DFT results

clean (111) surface of Cu<sub>2</sub>O following HCl adsorption to a coverage of 9.7 molecules/nm², removal of one surface atom as CuCl(g), 1.24 nm² supercell
functional: HSE06//r2SCAN+rVV10
remark: not checked against measurements; a rebuilt layer, which a real surface needn't reach; an upper bound
lowest removal energy found among the sites, with any ligands supplied by the surface: 2.08 eV